Simulation summary

Task: estimate the TASK result for an O vacancy with added NH near the interface of SiO2 on Si0.5Ge0.5(001) strained to Si (0.3 Å into the Si0.5Ge0.5 from interface 1) (remark: one site in one model; one charge is only metastable; the passivant doesn't stay bonded at the defect; its rebonding leaves an atom further out short of a bond; the same calculation in HSE06 missed its lab check).
Answer: thermodynamic charge transition level ε(0/-1) referenced to the Si0.5Ge0.5 valence band maximum 3.08 eV and thermodynamic charge transition level ε(0/-2) referenced to the Si0.5Ge0.5 valence band maximum 1.76 eV